Relaxed structures from a DFT study of the asymmetric 50.1° grain boundary (2 -3 0)/(-2 8 -7) (Σ39) in fcc Al

They can include metastable forms and reference structures, such as a clean host or a free molecule. Learned potentials proposed many of the starting structures, and made any amorphous part.

A form of the boundary (Al159), relaxed in r2SCAN:
159
Lattice="7.4733 0 0.0001 3.2028 11.548 0.0054 -0.1298 4.1927 30.1304" pbc="T T T"
Al 6.14 0.371 0.277
Al 7.206 4.223 0.284
Al 8.274 8.065 0.279
Al 3.466 1.115 0.831
Al 4.536 4.961 0.827
Al 5.605 8.807 0.83
Al 0.796 1.858 1.379
Al 1.869 5.696 1.395
Al 2.935 9.549 1.394
Al 5.604 2.593 1.94
Al 7.736 10.291 1.937
Al 6.68 6.44 1.96
Al 2.935 3.337 2.512
Al 4.002 7.182 2.49
Al 5.062 11.028 2.493
Al 7.746 4.084 3.068
Al 8.811 7.914 3.052
Al 9.871 11.768 3.054
Al 3.992 0.967 3.588
Al 5.075 4.815 3.587
Al 6.131 8.666 3.597
Al 1.313 1.71 4.129
Al 2.414 5.553 4.194
Al 3.453 9.395 4.178
Al 6.146 2.433 4.709
Al 8.274 10.139 4.694
Al 7.217 6.314 4.767
Al 3.467 3.19 5.301
Al 4.537 7.034 5.267
Al 5.57 10.906 5.259
Al 8.29 3.964 5.868
Al 9.33 7.727 5.858
Al 10.365 11.61 5.878
Al 5.66 4.608 6.301
Al 6.688 8.573 6.347
Al 7.708 12.357 6.301
Al 1.765 1.617 6.852
Al 4.009 9.312 6.949
Al 3.027 5.318 7.06
Al 8.672 10.022 7.498
Al 6.589 2.213 7.581
Al 5.34 6.845 7.883
Al 5.939 10.926 8.048
Al 7.884 5.578 8.11
Al 2.554 7.691 8.486
Al 3.852 1.898 8.645
Al 5.297 4.26 8.911
Al 7.49 8.184 9.13
Al 2.983 11.001 9.174
Al 1.138 1.804 9.496
Al 2.575 4.157 9.607
Al 5.056 8.939 9.658
Al 7.634 11.002 10.117
Al 4.111 6.372 10.17
Al 5.937 1.831 10.387
Al 7.458 4.159 10.574
Al 1.453 6.468 10.79
Al 2.9 8.804 11.068
Al 4.839 11.185 11.163
Al 3.222 1.898 11.359
Al 4.776 4.176 11.617
Al 6.331 6.552 11.715
Al 7.814 8.853 11.863
Al 9.593 11.204 12.072
Al 0.509 1.972 12.291
Al 2.096 4.271 12.464
Al 3.634 6.589 12.778
Al 5.211 8.906 12.755
Al 6.912 11.23 12.976
Al 5.31 1.994 13.216
Al 6.891 4.332 13.404
Al 8.461 6.645 13.588
Al 2.574 8.976 13.786
Al 4.225 11.28 13.935
Al 2.618 2.057 14.134
Al 4.206 4.365 14.366
Al 5.803 6.696 14.532
Al 7.397 9.015 14.64
Al 9.015 11.333 14.866
Al 7.409 2.103 15.064
Al 1.531 4.421 15.262
Al 3.15 6.739 15.489
Al 4.744 9.058 15.597
Al 6.34 11.39 15.763
Al 7.929 13.698 15.995
Al 6.322 4.474 16.193
Al 7.973 6.778 16.343
Al 2.085 9.109 16.541
Al 3.656 11.423 16.724
Al 5.237 13.76 16.913
Al 3.635 4.524 17.152
Al 5.336 6.849 17.373
Al 6.913 9.165 17.351
Al 8.451 11.483 17.665
Al 10.038 13.782 17.837
Al 0.954 4.55 18.056
Al 2.733 6.901 18.265
Al 4.216 9.203 18.414
Al 5.771 11.579 18.511
Al 7.325 13.856 18.769
Al 5.708 4.569 18.965
Al 7.647 6.951 19.06
Al 9.094 9.287 19.338
Al 3.089 11.595 19.555
Al 4.609 13.923 19.741
Al 2.912 4.753 20.012
Al 6.436 9.383 19.958
Al 5.491 6.815 20.471
Al 7.972 11.597 20.521
Al 9.409 13.95 20.632
Al 7.564 4.753 20.954
Al 3.057 7.571 20.998
Al 5.25 11.494 21.218
Al 6.695 13.857 21.484
Al 7.993 8.064 21.643
Al 2.663 10.176 22.019
Al 4.607 4.828 22.08
Al 5.207 8.909 22.245
Al 3.958 13.542 22.548
Al 1.875 5.733 22.631
Al 7.52 10.436 23.068
Al 6.538 6.443 23.18
Al 8.782 14.138 23.277
Al 2.838 3.397 23.828
Al 3.859 7.181 23.782
Al 4.887 11.146 23.828
Al 0.181 4.145 24.251
Al 1.217 8.027 24.271
Al 2.257 11.79 24.261
Al 7.08 12.565 24.827
Al 4.977 4.848 24.87
Al 6.01 8.72 24.862
Al 2.272 5.615 25.435
Al 3.33 9.441 25.361
Al 4.4 13.322 25.42
Al 8.133 10.201 25.935
Al 7.094 6.36 25.951
Al 9.234 14.045 26
Al 4.416 7.089 26.532
Al 5.472 10.939 26.541
Al 6.554 14.787 26.541
Al 0.676 3.987 27.075
Al 1.735 7.84 27.077
Al 2.801 11.67 27.06
Al 5.485 4.726 27.636
Al 6.545 8.573 27.638
Al 7.612 12.418 27.617
Al 2.811 5.463 28.191
Al 3.866 9.315 28.168
Al 4.942 13.162 28.189
Al 7.612 6.206 28.735
Al 8.678 10.058 28.734
Al 9.751 13.897 28.75
Al 4.942 6.948 29.298
Al 6.011 10.794 29.301
Al 7.081 14.64 29.297
Al 2.273 7.69 29.85
Al 3.341 11.532 29.844
Al 4.407 15.383 29.851

A form of the boundary (Al159), relaxed in r2SCAN:
159
Lattice="7.4733 0 0.005 3.2028 11.548 0.0061 0.7163 4.7522 30.2319" pbc="T T T"
Al 6.139 0.37 0.282
Al 7.197 4.214 0.269
Al 8.279 8.077 0.287
Al 3.463 1.103 0.833
Al 4.536 4.957 0.816
Al 5.617 8.822 0.848
Al 0.798 1.838 1.372
Al 1.872 5.705 1.377
Al 2.943 9.558 1.411
Al 5.599 2.573 1.927
Al 6.685 6.461 1.96
Al 7.747 10.295 1.959
Al 2.939 3.327 2.498
Al 4.01 7.204 2.467
Al 5.07 11.016 2.517
Al 7.733 4.076 2.984
Al 8.819 7.938 3.071
Al 9.877 11.756 3.082
Al 4 0.947 3.613
Al 5.084 4.813 3.556
Al 6.152 8.694 3.648
Al 1.329 1.672 4.133
Al 2.414 5.575 4.13
Al 3.458 9.421 4.235
Al 6.15 2.402 4.706
Al 7.216 6.34 4.763
Al 8.28 10.146 4.777
Al 4.529 7.057 5.161
Al 3.515 3.168 5.26
Al 5.586 10.901 5.341
Al 8.293 3.93 5.621
Al 9.331 7.759 5.891
Al 10.385 11.62 5.968
Al 5.672 4.61 6.285
Al 7.73 12.344 6.388
Al 6.706 8.578 6.51
Al 1.834 1.692 6.894
Al 2.997 5.297 6.897
Al 3.998 9.352 7.089
Al 6.642 2.244 7.594
Al 5.09 6.878 7.717
Al 8.703 9.971 7.717
Al 8.266 4.424 8.156
Al 5.969 11.026 8.195
Al 2.548 7.527 8.536
Al 4.042 2.194 8.621
Al 5.649 4.479 8.981
Al 3.182 11.368 9.033
Al 7.416 6.848 9.083
Al 1.428 2.12 9.563
Al 3.007 4.521 9.755
Al 6.234 9.059 10.046
Al 7.953 11.34 10.112
Al 4.641 6.752 10.249
Al 6.247 2.134 10.43
Al 7.825 4.489 10.796
Al 3.504 9.155 10.854
Al 1.974 6.792 11.036
Al 5.196 11.421 11.083
Al 3.577 2.193 11.373
Al 5.172 4.488 11.709
Al 6.81 6.846 11.879
Al 8.359 9.179 11.874
Al 9.996 11.474 12.034
Al 0.906 2.235 12.329
Al 2.512 4.541 12.588
Al 5.673 9.209 12.815
Al 4.107 6.879 12.86
Al 7.307 11.527 12.98
Al 5.714 2.274 13.257
Al 7.311 4.604 13.528
Al 8.917 6.925 13.738
Al 3.03 9.257 13.732
Al 4.641 11.566 13.924
Al 3.04 2.333 14.179
Al 4.639 4.645 14.455
Al 6.252 6.972 14.634
Al 7.832 9.303 14.644
Al 9.443 11.613 14.854
Al 0.368 2.381 15.115
Al 1.969 4.697 15.376
Al 3.58 7.008 15.586
Al 5.161 9.338 15.596
Al 6.774 11.665 15.775
Al 8.373 13.978 16.05
Al 6.772 4.745 16.306
Al 8.383 7.053 16.497
Al 2.496 9.386 16.492
Al 4.102 11.706 16.702
Al 5.699 14.037 16.973
Al 4.106 4.784 17.25
Al 5.74 7.101 17.415
Al 7.306 9.432 17.37
Al 8.901 11.769 17.642
Al 10.507 14.075 17.901
Al 1.417 4.836 18.196
Al 3.054 7.131 18.355
Al 4.602 9.465 18.351
Al 6.241 11.823 18.521
Al 7.836 14.118 18.857
Al 6.217 4.89 19.147
Al 9.439 9.519 19.193
Al 7.909 7.156 19.376
Al 3.588 11.821 19.433
Al 5.165 14.176 19.8
Al 6.772 9.558 19.981
Al 3.46 4.97 20.117
Al 5.179 7.252 20.184
Al 8.406 11.789 20.475
Al 9.985 14.19 20.667
Al 3.997 9.462 21.147
Al 8.23 4.943 21.197
Al 5.764 11.831 21.249
Al 7.371 14.116 21.608
Al 8.865 8.783 21.693
Al 5.444 5.284 22.035
Al 3.147 11.886 22.074
Al 2.709 6.34 22.513
Al 6.322 9.433 22.513
Al 4.77 14.066 22.636
Al 7.415 6.959 23.14
Al 8.415 11.014 23.333
Al 9.579 14.619 23.336
Al 4.707 7.732 23.719
Al 3.683 3.967 23.842
Al 5.741 11.701 23.945
Al 1.028 4.69 24.262
Al 2.082 8.551 24.339
Al 3.12 12.381 24.609
Al 5.827 5.41 24.888
Al 7.898 13.142 24.969
Al 6.884 9.254 25.069
Al 3.133 6.164 25.453
Al 4.197 9.97 25.467
Al 5.263 13.908 25.524
Al 7.955 6.889 25.995
Al 8.999 10.736 26.1
Al 10.084 14.638 26.097
Al 5.261 7.616 26.582
Al 7.413 15.364 26.617
Al 6.329 11.497 26.673
Al 1.536 4.554 27.147
Al 2.594 8.373 27.159
Al 3.68 12.235 27.246
Al 6.343 5.295 27.713
Al 8.474 12.984 27.732
Al 7.403 9.107 27.763
Al 3.665 6.016 28.271
Al 4.728 9.85 28.27
Al 5.814 13.737 28.302
Al 8.47 6.752 28.819
Al 9.541 10.605 28.853
Al 10.615 14.472 28.858
Al 5.796 7.489 29.382
Al 6.877 11.353 29.414
Al 7.95 15.208 29.397
Al 3.134 8.234 29.943
Al 5.274 15.941 29.948
Al 4.216 12.097 29.961
